Calculated properties

compound	space group	method	result
TaNbMnB$_4$	Imm2	r2SCAN	modulus of the niobium nuclear quadrupole coupling e²Qq/h 29.8 MHz; Nb NQR frequency ν$_{NQR}$ (highest line) 4.90 MHz; Mn-site V$_{zz}$ -2.01 ×10²¹ V/m²; η$_Q$(Mn) 0.40; modulus of the manganese nuclear quadrupole coupling e²Qq/h 16.0 MHz; Mn NQR frequency ν$_{NQR}$ (highest line) 4.67 MHz
FrPaF$_6$	R$\bar{3}$	HSE06	calculated smallest valence-to-conduction band separation at the same k-point 6.65 eV; calculated electronic band gap E$_g$ with SOC included 6.14 eV; calculated SOC-corrected minimum direct gap 6.14 eV
MnAl$_2$I$_6$Br$_2$	C2/m	r²SCAN+U+rVV10	d$_{NN}$(Al–Br) 2.27 Å; d$_{NN}$(Al–I) 2.56 Å; d$_{NN}$(Mn–I) 2.90 Å
Sc$_2$PdGa	Pmma	r2SCAN	average QTAIM atomic volume of Sc 11.6 Å3; average QTAIM atomic volume of Pd 26.0 Å3; average QTAIM atomic volume of Ga 24.1 Å3
Nd$_2$Pd$_2$O$_7$	Fd$\bar{3}$m	r2SCAN	d$_{NN}$(Pd–O) 2.03 Å; d$_{NN}$(Nd–O) 2.25 Å
C$_{11}$H$_{12}$ClNO$_4$	P$\bar{1}$	r²SCAN+rVV10 shifted to the HSE06 gap	direct absorption onset at α = 1 μm⁻¹ 3.22 eV; calculated onset energy in excess of the band gap E$_g$ 0.02 eV; direct absorption onset at α = 10 μm⁻¹ 3.29 eV; α at 589 nm (direct transitions only) 0.00 per μm; ideal solar conversion efficiency of a 0.5 micron thick PV cell without phonon-assisted absorption 2.5 %
MgMn5Cr(PO4)6	P1	r²SCAN+U	effective mass of electrons at an angle of 7° to [1$\bar{1}$0] 1.2 m0; effective mass of electrons at an angle of 8° to [111] 3.7 m0; effective mass of electrons at an angle of 20° to [11$\bar{1}$] 6.8 m0
Pt3Cu7	C2/m	r2SCAN	V/N 13 Å³ per atom
Sr2YPdO6	P21/c	r2SCAN	magnetic polarization J 0.085 T; spin polarization at E$_F$ -99 %
MgPtAl	P$\bar{6}$2m	r2SCAN	reflectivity at 450 nm 69 %; reflectivity at 550 nm 72 %; reflectivity at 633 nm 71 %; reflectivity at 650 nm 70 %
MnIn$_2$Se$_2$S$_2$	R3m	HSE06	calculated smallest valence-to-conduction band separation at the same k-point 0.06 eV
Ca$_4$PdN$_2$	Cmcm	r²SCAN with spin–orbit coupling	hole-band spin splitting 0.00 meV; k-linear spin-splitting coefficient of the valence band 0.00 eV Å; conduction band spin-splitting energy 0.00 meV; coefficient α of the linear-in-k spin splitting in the conduction band 0.00 eV Å